Computed values

Task: estimate the HSE06 ΔSCF on r2SCAN+rVV10 geometries result for a C atom (in C2H5; bonded to 2 H and C, and to Si of the surface) of reacted AlEt3 (split into C4H10Al (on O) and C2H5 (on Si)) on amorphous SiO2 with 4.1 OH per nm² (coverage 0.69 per nm²) (remark: its lab check passed, but had no case like this; one small patch, and a learned potential made the glass; the surface is metastable, as it has a lower form; other products may be lower).
Answer: core-level C 1s binding energy (from the vacuum level of the adsorbate-free surface, calibrated to one measured line) 290.05 eV